## BaSr2VO5 [I4/mcm]
r2SCAN results
remark: the magnetic order is undecided
net moment: 0.00 μB/atom

## Sc8RuPd5CuAu [P4/nmm]
r2SCAN results
net moment: 0.04 μB/atom

## orthorhombic perovskite NdRuO3
r2SCAN results
remark: 4f moments left out
net moment: 0.00 μB/atom

## Cu2CdSiSe4 [I-42m]
r2SCAN results
net moment: 0.00 μB/atom

## Mg2FeRu(P2O7)2 [P-1]
r2SCAN+rVV10 results
remark: the magnetic order is undecided
net moment: 0.00 μB/atom

## K3Co12Sn2As34 [C2/m]
r2SCAN results
remark: the magnetic order is undecided
net moment: 0.01 μB/atom

## NbS3-I
r2SCAN+rVV10 results
net moment: 0.00 μB/atom

## Bi2NiO6 [P312]
r2SCAN+U results
net moment: 0.00 μB/atom

## Lu3Au3Sb4 [P6_3mc]
r2SCAN results
net moment: 0.00 μB/atom

## Zr28Ti8CoIn8Pb8C20Bi3 [Cm]
r2SCAN results
remark: the magnetic order is undecided
net moment: 0.01 μB/atom

## Li2Ru4Ga2Al3 [I4/mmm]
r2SCAN+rVV10 results
net moment: 0.00 μB/atom

## Mg3In2Si3O12 [Ia-3d]
r2SCAN results
net moment: 0.00 μB/atom

## Pb6Sc7Hf8N12 [C2/m]
r2SCAN results
net moment: 0.00 μB/atom

## Ba3Sr2Sc4NbO13 [P2/m]
r2SCAN results
remark: the magnetic order is undecided
net moment: 0.04 μB/atom

## perovskite GdRhO3
r2SCAN results
remark: the magnetic order is undecided
net moment: 0.00 μB/atom

## CsNb2AsS2 [P-6m2]
r2SCAN+rVV10 results
net moment: 0.00 μB/atom

## MgBe2Zn2Po5 [C2]
r2SCANh results
net moment: 0.00 μB/atom

## BaNbF6 [C2/m]
r2SCAN results
remark: the magnetic order is undecided
net moment: 0.12 μB/atom

## NdCuO3 [R-3c]
r2SCAN+U results
remark: 4f moments left out
net moment: 0.00 μB/atom

## BeO [Pm-3n]
r2SCAN results
net moment: 0.00 μB/atom

## CoIn2S4 thiospinel
r2SCAN+rVV10 results
net moment: 0.00 μB/atom

## Ba3GeI2 [C2/m]
r2SCAN+rVV10 results
net moment: 0.00 μB/atom

## NiCu17Ge2 [Pmm2]
r2SCAN results
net moment: 0.00 μB/atom

## Gd2GaHf3N3 [Cmcm]
r2SCAN results
net moment: 0.00 μB/atom

## Co5As [P4/mmm]
r2SCAN results
net moment: 1.37 μB/atom

## Al2O3 [C2/c]
PBEsol results
net moment: 0.00 μB/atom

## Cs2Sc6S9 [P-31m]
r2SCAN results
net moment: 0.00 μB/atom

## KMo3O6 [P-1]
r2SCAN results
net moment: 0.00 μB/atom

## Ag2PbAl2Sn3S8 [P2_1/c]
r2SCAN+rVV10 results
net moment: 0.00 μB/atom

## Bi2Ge2S5 [P-3m1]
r2SCAN+rVV10 results
net moment: 0.00 μB/atom

## Mg2Pt3O8 [R-3m]
r2SCAN results
net moment: 0.00 μB/atom

## 1T-MoS2 [P-3m1]
r2SCAN+D4 results
net moment: 0.00 μB/atom